crystal  symmetry  case  theory  remark  result
clean W(110)  -  reaction Mo(PhEt)2 → C16H19Mo* + H* (by C-H scission; Mo(PhEt)2 = bis(ethylbenzene)molybdenum) at a full inhibitor layer of butylphosphonic acid (bound by BuPO3H2 → PC4H10O3* + ½ H2; 5.4 per nm²), in-plane cell area 1.48 nm², pressure of the gas 10 Pa  transition-state theory on r2SCAN+rVV10  not checked against measurements; from a constrained structure, not a true saddle; the final products' energy is unknown; with estimated vibrations  log10(net TOF / s⁻¹) at 150 °C, without competing reactions -77.2; log10(net TOF / s⁻¹) at 250 °C, without competing reactions -63.0; log10(net TOF / s⁻¹) at 350 °C, without competing reactions -53.3
H-covered Si(001)-2×1  -  neutral Sn atom on Si's site, 2.36 nm² cell  HSE06-D3(BJ)//r2SCAN+rVV10  its k-points omit Γ, so the gap may be too wide  calculated gap of the thin slab with its surface states (with Sn in the top atomic layer) 1.78 eV; highest occupied level of the slab (with Sn in the top atomic layer, relative to vacuum) -5.23 eV; lowest unoccupied level of the slab (with Sn in the top atomic layer, relative to vacuum) -3.46 eV; calculated gap of the thin slab with its surface states (with Sn in the second atomic layer) 1.78 eV; highest occupied level of the slab (with Sn in the second atomic layer, relative to vacuum) -5.23 eV; lowest unoccupied level of the slab (with Sn in the second atomic layer, relative to vacuum) -3.45 eV
In-Ga-Zn oxide (amorphous, 2:2:1 metal atomic ratio)  -  O atom (bonded to 1 In, 1 Ga and 2 Zn; 3.67 Å from the defect) at interstitial H (charge -1; as H on metal; nearest metals Zn at 1.9 Å, In at 1.9 Å, In at 2.1 Å, In at 3.2 Å and In at 3.3 Å)  HSE06 on r2SCAN geometries  such values missed their lab check; a learned potential made the glass; usually not the lowest form at this charge  oxygen-17 quadrupolar coupling C_Q -3.70 MHz
rhodium aluminide (RhAl)  Pm-3m  substrate-free layer, 2.32 nm thick, parallel to the (110) plane, 11 atomic layers thick, [001] transport direction, T = 300 K  PBEsol on rescaled r2SCAN geometries  not checked against measurements  ballistic conductance per unit width for a Fermi level shift of -0.2 eV 14.5 G₀/nm; ballistic conductance per unit width for a Fermi level shift of -0.1 eV 15.3 G₀/nm; ballistic conductance per unit width for a Fermi level shift of +0.1 eV 15.9 G₀/nm; ballistic conductance per unit width for a Fermi level shift of +0.2 eV 16.3 G₀/nm